First-principles data

Compound & Space group & Method & Volume [Å³/atom] \\
\hline
orthorhombic LaInGaAl₂ & Cmcm, orthorhombic & DFT-LDA & 21.2 \\